Simulation summary

- lanthanum-doped tetragonal ZrO2 (P42/nmc) with a dopant cation fraction of 12.5%, compensating oxygen vacancies at a site fraction of 3.12% and the dopants filling neighboring cation planes one by one along the polar phase's c direction, no external stress, supercell composition Zr28La4O62: r2SCAN+rVV10 (remark: the tetragonal cell is distorted, and is tetragonal only on average) volumetric mass density 6.103 g cm⁻³, effective polar vibrational mode frequency 247 1/cm
- Sc-substituted polar orthorhombic Hf0.5Zr0.5O2 with Sc on 6.25% of cation sites and 1.56% of the O sites vacant to compensate it, (111) film, biaxial strain ε = -3%, one quasi-random cation arrangement in a Hf15Zr15Sc2O63 cell: r2SCAN+rVV10 volumetric mass density 8.243 g cm⁻³, effective polar vibrational mode frequency 322 1/cm
- Pd2Si (space group P-62m), antisite disorder, long-range order parameter 0.76, where 1 is ordered and 0 random: DFT (PBEsol) (remark: the lattice partly rebuilt itself on relaxing; a cell changed shape, which a film might not allow; not fully relaxed) crystallographic density Dx 9.36 g cm⁻³, volumetric strain with respect to the ideal crystal with an equal number of sites (error bar of at least 0.5 percentage points) 2.6 %
- Hf2Si (dihafnium silicide) (space group I4/mcm), silicon atoms randomly occupying hafnium lattice sites, Hf-site fraction 9%, overall site fraction 6.2/100: DFT (PBEsol) crystallographic density Dx 11.1 g cm⁻³, volumetric strain with respect to the ideal crystal with an equal number of sites (error bar of at least 0.5 percentage points) -1.7 %
- W2N (ditungsten nitride) (space group I4_1/amd), silicon atoms randomly occupying tungsten lattice sites, W-site fraction 5%, overall site fraction 3.1/100: DFT (PBEsol) (remark: many defects may have changed form on relaxing) crystallographic density Dx 17.1 g cm⁻³, volumetric strain with respect to the ideal crystal with an equal number of sites (error bar of at least 0.5 percentage points) -0.1 %
- wz-AlN:Ca,Ti with 8.33% Ca and 8.33% Ti as percentages of all cation sites, (0001) film, biaxial strain ε = +3%, one quasi-random cation arrangement in an Al40Ca4Ti4N48 cell: r2SCAN+rVV10 volumetric mass density 3.204 g cm⁻³, effective polar optical phonon frequency in the plane normal to c 580 1/cm, effective polar phonon frequency along the c axis 513 1/cm
- tetragonal P42/nmc HfO2 with Ga and Nb substituting 12.5% and 12.5% of the cations, respectively, fully relaxed, single Hf24Ga4Nb4O64 SQS: r2SCAN+rVV10 (remark: the tetragonal cell is distorted, and is tetragonal only on average) volumetric mass density 9.361 g cm⁻³
- wurtzite AlN with compensating vacancies on 4.17% of the cation sites and compensating vacancies on 4.17% of the N sites, stress-free, Al46N46 cell: r2SCAN+rVV10 volumetric mass density 3.101 g cm⁻³, effective polar optical phonon frequency in the plane normal to c 669 1/cm, effective polar phonon frequency along the c axis 548 1/cm
- solid C2H8ClNOSi (SMILES C[N+]1(C)O[SiH2-]1Cl), molecular crystal, sp. gr. P-1, Z(primitive) = 2: rev-vdW-DF2 volumetric mass density 1.380 g cm⁻³, lowest zone-centre optical phonon wavenumber 53 1/cm
- solid Mo2(C8H18N2)3 (C8H18N2 has SMILES CC(C)[N-]CC[N-]C(C)C), molecular crystal, sp. gr. C2/c, Z(primitive) = 2: rev-vdW-DF2 volumetric mass density 1.352 g cm⁻³, lattice repeat distance along the unique axis 16.176 Å
- charge-compensated La-doped tetragonal HfO2 (P42/nmc) with La on 6.25% of cation sites and vacancies on 1.56% of O sites, film constrained in plane to the (111) net of the polar phase, biaxially strained by +2%, own lowest-energy orientation, alloy modeled by one Hf30La2O63 SQS: r2SCAN+rVV10 (remark: the tetragonal cell is distorted, and is tetragonal only on average) volumetric mass density 10.047 g cm⁻³, effective polar vibrational mode frequency 247 1/cm
- solid Pb(Me)4, molecular crystal, space group Pa-3, 8 formula units per primitive cell: rev-vdW-DF2 (remark: the crystal has an imaginary mode) volumetric mass density 2.565 g cm⁻³, lattice constant 11.145 Å
- solid Ga2(C8H14BO)2(tBu)4 (C8H14BO has SMILES [O-]B1C2CCCC1CCC2), molecular crystal, space group P1, 1 formula unit per primitive cell: rev-vdW-DF2 volumetric mass density 1.319 g cm⁻³
- Al3Zr (space group I4/mmm), randomly placed interstitial O atoms, D023 structure, 5.8 per 100 lattice sites: DFT (PBEsol) crystallographic density Dx 4.14 g cm⁻³, volumetric strain with respect to the ideal crystal with an equal number of sites (error bar of at least 0.5 percentage points) 3.2 %
- lanthanum and molybdenum co-doped ZrO2, monoclinic P21/c polymorph, 6.25% and 3.12% of cation sites respectively, fully relaxed, single Zr29La2MoO64 SQS: r2SCAN+rVV10 volumetric mass density 5.889 g cm⁻³, effective polar vibrational mode frequency 331 1/cm
- barium and molybdenum co-doped HfO2, monoclinic P21/c polymorph, 6.25% and 6.25% of cation sites respectively, fully relaxed, single Hf28Ba2Mo2O64 SQS: r2SCAN+rVV10 volumetric mass density 9.430 g cm⁻³, effective polar vibrational mode frequency 293 1/cm
- Pca2₁ ZrO2 with Sc on 12.5% and Ta on 12.5% of the cation sites, fully relaxed, single Zr24Sc4Ta4O64 SQS: r2SCAN+rVV10 volumetric mass density 6.411 g cm⁻³, effective polar vibrational mode frequency 307 1/cm
- Hf0.5Zr0.5O2:Zn (3.12 cat%) in the monoclinic P21/c phase with compensating V_O on 1.56% of sites, film constrained in plane to the (111) net of the polar phase, biaxially strained by 0%, own lowest-energy orientation, alloy modeled by one Zr16Hf15ZnO63 SQS: r2SCAN+rVV10 (remark: the monoclinic phase is strongly distorted) volumetric mass density 7.685 g cm⁻³, effective polar vibrational mode frequency 262 1/cm
- solid Ti2(C10H15N)2(NMe2)4 (C10H15N has SMILES [N-2]C12CC3CC(CC(C3)C1)C2), molecular crystal, sp. gr. P21/c, Z(primitive) = 2: rev-vdW-DF2 volumetric mass density 1.259 g cm⁻³, lattice repeat distance along the unique axis 18.299 Å
- Ti-doped polar orthorhombic Hf0.5Zr0.5O2 (Pca2₁) with Ti on 12.5% of cation sites, (111) film, biaxial strain ε = 0%, one quasi-random cation arrangement in a Hf14Zr14Ti4O64 cell: r2SCAN+rVV10 volumetric mass density 7.867 g cm⁻³, effective polar vibrational mode frequency 288 1/cm
- o-Hf0.75Zr0.25O2 (Pca2₁, polar), fully relaxed, single Hf24Zr8O64 SQS: r2SCAN+rVV10 volumetric mass density 9.409 g cm⁻³, effective polar vibrational mode frequency 311 1/cm
- polar orthorhombic (Pca21) ZrO2 with Mg on 3.12% of the cation sites and compensating vacancies on 1.56% of the O sites, (111) film at -2% biaxial strain, one quasi-random Zr31MgO63 cell: r2SCAN+rVV10 volumetric mass density 6.038 g cm⁻³, effective polar vibrational mode frequency 313 1/cm
- wz-AlN:Zn,Hf with 16.7% Zn and 16.7% Hf as percentages of all cation sites, (0001) film, biaxial strain ε = +2%, one quasi-random cation arrangement in an Al32Zn8Hf8N48 cell: r2SCAN+rVV10 volumetric mass density 5.233 g cm⁻³, effective polar optical phonon frequency in the plane normal to c 567 1/cm, effective polar phonon frequency along the c axis 452 1/cm
- cation–anion codoped Pca2₁ ZrO2 (La on 6.25% of cation sites, F on 3.12% of anion sites), fully relaxed, single Zr30La2O62F2 SQS: r2SCAN+rVV10 volumetric mass density 6.040 g cm⁻³, effective polar vibrational mode frequency 292 1/cm